Simulation summary

| Crystal | Space group | System | Functional | Remark | Result |
|---|---|---|---|---|---|
| tetragonal BaO2 | I4/mmm, #139 | Rb-for-Ba substitution | the study of a defect (r2SCAN, along one configuration coordinate) | - | defect emission linewidth (FWHM) at T = 300 K 0.81 eV; total Huang-Rhys (HR) factor of the defect centre 14.0 |
| quadruple perovskite TmCu3Mn4O12 | - | neutral O vacancy, in the oxygen-rich limit | r2SCAN | - | formation enthalpy 3.06 eV |
| cotunnite HfO2 | Pnma, #62 | Mn-for-Hf substitution | r2SCAN, against HSE06's band edges | - | defect acceptor level above the valence band edge 2.08 eV |
| monoclinic Ca2GaGeN | P21/m, #11 | - | r2SCAN | - | heat of formation -0.69 eV per atom |
| monoclinic Sr2RuNbO6 | P21/c, #14 | - | r2SCAN | - | heat of formation -2.69 eV per atom |
| trigonal Sc2NpO6 | P321, #150 | - | r2SCAN | the magnetic order is undecided | largest site-resolved magnetic moment 1.01 μB; saturation magnetization 0.10 T; energy advantage of parallel spin alignment over the best alternative arrangement 0.0 meV per magnetic atom |
| iridarsenite (IrAs2) | - | (100)-oriented surface | r2SCAN | on (100), nearest to Ir | r²SCAN barrier height Eb for dissociative chemisorption of gaseous H2 0.169 eV |
| triclinic Ca7Ir16VO48 | P1, #1 | - | HSE06 | - | calculated band gap 1.07 eV |